First-principles data

Q: What does RPBE on rescaled rev-vdW-DF2 geometries give for outward F diffusion at Ti(0001) (1.9 F atoms/nm², from the most stable subsurface site within 2.15 Å of the surface to the most stable surface site) (remark: not checked against measurements; magnetic, but relaxed without spin)?
A: The overall classical barrier height (ZPE excluded) is 0.13 eV.

Task: estimate the r²SCAN ΔSCF on HSE06 geometries result for a Hf atom (bonded to 6 O at 1.98 to 2.13 Å; 3.5 Å from the defect's centre; 3.4 Å into the amorphous HfO2 from the interface) at interstitial H (charge +1; 5.8 Å into the amorphous HfO2 from the interface) in a stack of non-crystalline HfO2 layer over a non-crystalline SiO2 underlayer (remark: atoms' shifts narrowly missed their lab check; one small model of the interface; the frozen core made Hf's shifts 21% too large in test molecules).
Answer: Hf 4f XPS peak shift toward higher binding energy from the average position inside the amorphous HfO2 before the defect is introduced 0.01 eV

Q: What does HSE06 hybrid DFT give for interstitial O near the interfaces of HfO2 on an interfacial SiO2 layer on Si(110) (d = 1.1 Å into a-SiO2 from interface #1, Si(110) (upper face)/SiO2, CN = 2 (to Si) for q = 0, CN = 2 (to Si) for q = -2) (remark: one site in one model; its rebonding leaves an atom further out short of a bond; the defect moves or rebonds away from this site; this method missed its lab check)?
A: The effective correlation energy U for defect charge q = -1 is -4.27 eV.

Q: What does DFT (PBEsol) give for substitutional Cr on the Mo site at the 1/2⟨111⟩ 71° mixed dislocation in Mo (Im-3m, no. 229) (b = 1/2⟨111⟩, line direction ⟨111⟩, slip plane (110), defect spacing of 8.1 Å along the line) (remark: the same calculation in r2SCAN missed its lab check in other metals)?
A: The binding energy to the dislocation (positive = attractive) is 0.73 eV.